First-principles data

## Cu5FeGa4Rh2O13 (P-6m2, #187)
r2SCAN+U+rVV10 results
computed bandgap energy: 0.77 eV